Calculated properties

| compound | space group | system | method | remark | result |
|---|---|---|---|---|---|
| Ca2Ir3NiGe4 | C222 | - | r²SCAN | - | electronic DOS in a window of about ±0.4 eV centered on the Fermi energy 0.528 states/eV per atom |
| tantalum diselenide | P6̄m2 | Sn_Se (site 1 of 4), 1 in 32 | BEEF-vdW | doubtful: the cells may differ in a second way, such as a distortion that only some of them made, so their differences needn't come from the stated change | electronic DOS in a window of about ±0.4 eV centered on the Fermi energy 0.536 states/eV per atom |
| La₃Pt₂Ge₂ | Immm | - | SG4 | - | electronic DOS in a window of about ±0.4 eV centered on the Fermi energy 0.848 states/eV per atom |
| MgPtPdAg | Pmmm | neutral Va_Pt, 32-atom cell | HSE | - | electronic DOS in a window of about ±0.4 eV centered on the Fermi energy 0.265 states/eV per atom |
| Ta₅W | Cmmm | neutral Ta_W, 24-atom cell | r2SCAN+SOC | - | electronic DOS in a window of about ±0.4 eV centered on the Fermi energy 1.139 states/eV per atom |
| ScHfZr₆ | Amm2 | - | r²SCAN | - | electronic DOS in a window of about ±0.4 eV centered on the Fermi energy 0.872 states/eV per atom |
| HfNb₂IrO₈ | Cmmm | neutral Oᵢ, 24-atom cell | OFR2 | - | electronic DOS in a window of about ±0.4 eV centered on the Fermi energy 0.078 states/eV per atom |
| Ca2Au4Zn3Ga | C222 | - | r²SCAN | - | electronic DOS in a window of about ±0.4 eV centered on the Fermi energy 0.405 states/eV per atom |
| Ag₄Cu | I4/mmm | neutral Va_Ag (next to 8 Ag and 4 Cu), 25-atom cell | r²SCAN | - | electronic DOS in a window of about ±0.4 eV centered on the Fermi energy 0.263 states/eV per atom |
| La₄Ni₃Sb₈ | Fmm2 | - | r²SCAN | - | electronic DOS in a window of about ±0.4 eV centered on the Fermi energy 0.547 states/eV per atom |
| TaN | P-62m | - | HISS | - | electronic DOS in a window of about ±0.4 eV centered on the Fermi energy 0.070 states/eV per atom |
| TaSiTe | P4/nmm | neutral Si-on-Te antisite, 24-atom cell | rVV10 | - | electronic DOS in a window of about ±0.4 eV centered on the Fermi energy 0.458 states/eV per atom |
| FeIr₃ | Pm3̄m | Pt_Ir, 4.17% Pt | GGA-PBEsol | doubtful | electronic DOS in a window of about ±0.4 eV centered on the Fermi energy 1.092 states/eV per atom; spin polarization near the Fermi level -0.82 %; total spin moment per cell 0.381 Bohr magnetons; highest spin moment of any atom 2.419 Bohr magnetons |
| Pt₄SSe₃Te₄ | Pm | - | r2SCAN+rVV10 | - | electronic DOS in a window of about ±0.4 eV centered on the Fermi energy 0.296 states/eV per atom |
| fluorite-type PtSn2 | Fm-3m | Ru substituting for Sn, 1 in 16 | HSE | - | electronic DOS in a window of about ±0.4 eV centered on the Fermi energy 0.348 states/eV per atom |
| Y₂RuCoSi₂ | P4̄m2 | neutral Va_Y, 24-atom cell | GGA-PBEsol | - | electronic DOS in a window of about ±0.4 eV centered on the Fermi energy 0.629 states/eV per atom |
| CaZn₂Al₂ | P4/nmm | - | GGA-PBEsol | - | electronic DOS in a window of about ±0.4 eV centered on the Fermi energy 0.346 states/eV per atom |
| BaSrNi₂Zn₂Ge₄ | C222 | - | GAM | - | electronic DOS in a window of about ±0.4 eV centered on the Fermi energy 0.531 states/eV per atom; enthalpy of mixing ΔH_mix from the I4̄m2 end members SrNiZnGe₂ and BaNiZnGe₂ 5.369 meV per atom |
| Mg₅AuZn₂ | Fmmm | neutral Auᵢ, 32-atom cell | r2SCAN+SOC | - | electronic DOS in a window of about ±0.4 eV centered on the Fermi energy 0.295 states/eV per atom |
| Sr3Fe2CoO9 | P-3m1 | K substituting for Sr (site 2 of 2), 1 in 9 | r²SCAN | doubtful: the cells may differ in a second way, such as a distortion that only some of them made, so their differences needn't come from the stated change | electronic DOS in a window of about ±0.4 eV centered on the Fermi energy 0.207 states/eV per atom; spin polarization near the Fermi level -15.22 %; total spin moment per cell 31.86 Bohr magnetons; highest spin moment of any atom 3.373 Bohr magnetons |
| Ta₃Si₂ | P4/mbm | Sn_Si, 1 in 12 | SCAN+rVV10 | - | electronic DOS in a window of about ±0.4 eV centered on the Fermi energy 0.486 states/eV per atom |
| CaNi₂Zn₃ | P6/mmm | Cu_Ni, 1 in 12 | r2SCAN+rVV10 | - | electronic DOS in a window of about ±0.4 eV centered on the Fermi energy 0.448 states/eV per atom |
| Ca₃Pt₂Rh₂Ge₄ | Immm | neutral Rh_Ge (3-fold site), 33-atom cell | GGA-PBEsol | - | electronic DOS in a window of about ±0.4 eV centered on the Fermi energy 0.420 states/eV per atom |
| 1T-titanium(IV) sulfide | - | Ba_Ti, 25% Ba | rVV10 | - | electronic DOS in a window of about ±0.4 eV centered on the Fermi energy 0.229 states/eV per atom |